r²SCAN+rVV10 gives neutral antisite tantalum on the hafnium sublattice (TaHf) (site 3 of 3) in hafnium zirconium tantalum nitride (Hf3Zr2TaN6) in P3m1 (vs. pure elements, 48 atoms/cell) a formation enthalpy of 1.49 eV.